Calculated properties

Ga₂NAs (space group P3m1, No. 156), -2.4% (0001) biaxial strain by DFT (r2SCAN) => unit-cell edge length a 3.514 Å, lattice constant c 12.05 Å, ρ_calc 5.886 g/cc, average nearest-neighbour interatomic distance 2.105 Å, shortest As nearest-neighbour distance 2.308 Å, longest As–X distance (X = first-shell neighbor) 2.463 Å
ordered NbS₀.₅SeTe₀.₅ (space group P3m1, No. 156), -0.5% (0001) biaxial strain by optB88-vdW => volume per atom 23 Å^3/atom
GeSc₂Se₂Te₂ (space group I4̄m2, No. 119) by DFT (r2SCAN) => ρ_calc 5.135 g/cc, average nearest-neighbour interatomic distance 2.797 Å, unit-cell edge length a 5.670 Å, lattice constant c 11.58 Å, mean distance between the scandium site and the 6 closest atoms 2.824 Å
B₂NP (space group R3m, No. 160), -0.75% (0001) biaxial strain by PET-OMAD-S (machine-learned potential) => volume per atom 9 Å^3/atom
wurtzite Si₀.₅Ge₀.₅ by optB88-vdW => incompressibility 71 GPa
InAlSe₃ (space group P6₃/mmc, No. 194) by DFT (LDA) => volume per atom 24 Å^3/atom
ordered Ta₀.₅Nb₀.₅SSe, 2D form by DFT (LDA) => unit-cell edge length a 3.351 Å, b-axis length 5.805 Å, average nearest-neighbour interatomic distance 2.486 Å, z_max − z_min of the atomic positions 3.403 Å, shortest Se nearest-neighbour distance 2.571 Å, longest Se–X distance (X = first-shell neighbor) 2.579 Å
Fe₃NiN (space group Pm3̄m, No. 221) by DFT-PBEsol => volume per atom 10 Å^3/atom
3C-silver by DFT (LDA) (remark: doubtful) => DOS within ~0.2 eV of E_F 0.256 states/eV per atom
TaNbC2 (space group P-6), +1.5% uniaxial strain along [0001] by DFT-PBE => mean transverse normal strain -0.571 %
titanium dioxide (space group P3₂21, No. 154), +1.2% (112̄0) biaxial strain by hybrid DFT (HSE06) => theoretical electronic band gap 5.0 eV [experimental value: unstrained TiO2 (anatase, I41/amd): band gap 3.2 eV]
GeSiC2 (space group P3m1) by DFT-PBEsol => electron band mass 0.36 m₀
InGaO3 (space group Cm), -1.5% uniaxial strain along [010] by DFT-PBEsol => longest O–X distance (X = first-shell neighbor) 2.175 Å, mean transverse normal strain 0.411 %
BiAlPAs (space group Pmm2), at 1 GPa by DFT-PBEsol => theoretical electronic band gap 0.0 eV
HfTiNb2O8 (space group I-42m) by DFT-PBEsol => volume per atom 10 Å^3/atom
In₄As₃N (space group P4̄3m, No. 215) by PET-MAD-S 1.6 (machine-learned potential) (remark: doubtful: differences from other cells or methods may come from unequal k-meshes, smearings or other settings) => Hill-averaged shear modulus G_H 28.01 GPa, Young's modulus (Voigt–Reuss–Hill average) 74.04 GPa, elastic modulus C11 93.96 GPa, elastic modulus C12 56.67 GPa, elastic modulus C44 36.81 GPa
ordered GeS₀.₅Se₀.₅ (space group Pmm2, No. 25) by PET-MAD-S 1.6 (machine-learned potential) => volume per atom 22 Å^3/atom
GdGa3B3 (space group R3m) by MACE-MPA-0 (machine-learned potential) => min. optical phonon freq. at Γ (imag. as negative) 40.06 cm-1
HfSi₃O₈ (space group C2/m, No. 12) by PBE0 => theoretical E_g (direct) 6.073 eV
Hf2ZrNbO8 (space group P-4m2), -0.75% uniaxial strain along [110] by DFT-PBE => energy relative to the unstrained structure 0.807 meV per atom, axial stress under uniaxial loading (tensile positive) -2.885 GPa
ordered PbMgS₁.₇₅Se₀.₂₅ (space group Cm, No. 8), -0.5% (100) biaxial strain by DFT-PBEsol => theoretical electronic band gap 1.3 eV
B₂AlP₃ (space group Imm2, No. 44) by DFT-PBEsol => S-wave velocity of the polycrystalline material 5.784 km/s, Debye temperature from elastic constants 787.1 K
TbYAl₄ (space group P6/mmm, No. 191), -1.2% (112̄0) biaxial strain by DFT-PBEsol => volume per atom 20 Å^3/atom
ordered Ge₀.₅Si₀.₅O₂ (space group P6₃, No. 173), at p = 9 GPa by DFT-PBEsol => volume per atom 14 Å^3/atom